Simulation summary

hexagonal Co₃In₂Sn in No. 191
functional: r²SCAN
theoretical density: 8.25 g/cm³
ΔE vs. competing phases: 38 meV atom⁻¹
E_coh per atom: 3.67 eV atom⁻¹
electronic DOS g(E_F): 0.56 per eV per atom